First-principles data

| compound | method | magnitude of the transition state's imaginary frequency [cm-1] | C-H distance in the transition state (breaking bond) [Å] | Ta-N distance in the transition state (breaking bond) [Å] | Ta-H distance in the transition state (forming bond) [Å] |
|---|---|---|---|---|---|
| gas-phase reaction TaCl4(NHEt) → TaHCl4 + HN=CHMe | PBE0-D3(BJ) | 230 | 1.905 | 2.226 | 1.808 |